DFT results

- Pb-doped Si3Ge (P-4m2, 2.08% of Si sites substituted, 7.5×10²⁰ cm⁻³), ordered alloy, periodic neutral dopants, site beside 2 Si and 2 Ge, undoped r2SCAN lattice, site symmetry mm2: r2SCAN (remark: not checked against measurements; another form is close in energy, and other methods may prefer it) average Pb nearest-neighbor distance 2.598 Å, shortest bond length around Pb 2.581 Å, longest first-neighbour distance around the lead atom 2.615 Å, distance of Pb from the ideal lattice position 0.00 Å, average nearest-neighbor distance of the replaced atom in the undoped crystal 2.379 Å, mean lattice strain Δa/a on cell relaxation 0.378 %